DFT results

Formula & Functional & Remark & Theoretical insulator gap [eV] \\
\hline
amorphous TiO2 on 3C-SiC & dielectric-dependent PBE0 & a learned potential made the glass; this method failed its lab check & 4.660 \\